Calculated properties

sapphire (aluminum(III) oxide), O–La defect pair (Oᵢ–La_Al), charge +2, spin 1, about C1 symmetry, nucleus: Al with 5 O at 1.78 to 2.02 Å, 2.26 Å from the atom with the most spin; HSE06 (remark: the isotropic part lacks core polarization); principal ²⁷Al hyperfine coupling of smallest magnitude: -9.60 MHz; principal ²⁷Al hyperfine coupling of second-largest magnitude: -10.3 MHz; largest-magnitude principal value of the ²⁷Al hyperfine tensor: -10.6 MHz